Simulation summary

Within DFT (r2SCAN), ScCuSi2 in Cmcm (remark: metallic, and in good metals electrons carry most of the heat) is found to have a K/G of 2.02, a longitudinal acoustic velocity of 6.66 km/s, a sound velocity v_T (shear mode) of 3.64 km/s, an average sound velocity of 4.06 km/s, a characteristic Debye temperature Θ of 486 K and a κ_ph,min of 1.3 W m-1 K-1. Within DFT (r2SCAN), ScZrTi in P-3m1 (remark: metallic, and in good metals electrons carry most of the heat) is found to have a K/G of 2.03, a longitudinal acoustic velocity of 5.41 km/s, a sound velocity v_T (shear mode) of 2.95 km/s, an average sound velocity of 3.29 km/s, a characteristic Debye temperature Θ of 351 K and a κ_ph,min of 0.81 W m-1 K-1.